{"compound": "CuHPO3·2H2O", "space_group": "P212121", "method": "r2SCAN", "C44 [GPa]": 19.9, "C55 [GPa]": 26.3, "C66 [GPa]": 33.5}
{"compound": "TiMoB3", "space_group": "Cmcm, no. 63", "method": "r2SCAN", "C44 [GPa]": 253, "C55 [GPa]": 256, "C66 [GPa]": 260}